{"formula": "NaBaHgSb", "sg": "F-43m", "xc": "PBEsol+D3", "hole mass (harmonic mean over directions) [m_e]": 1.257}
{"formula": "CsHSe", "sg": "I4mm", "xc": "vdW-DF2", "remark": "doubtful", "hole mass (harmonic mean over directions) [m_e]": 1.057}
{"formula": "In6GaP4As3", "sg": "R3m", "xc": "AK13", "hole mass (harmonic mean over directions) [m_e]": 0.214}
{"formula": "Au2TiF6", "sg": "P-31m", "xc": "r²SCAN", "remark": "doubtful", "hole mass (harmonic mean over directions) [m_e]": 2.813}